DFT results

formula; symmetry; case; functional; result
Nb2WSi2 (100) surface; P4/mbm; 13.1 Å film; r²SCAN+SOC; density of states within about 0.2 eV of the Fermi level 0.458 states/eV per atom
Pb3SSe2 (010) surface; C2/c; 19.2 Å film; HSE06; calculated band gap 0.7 eV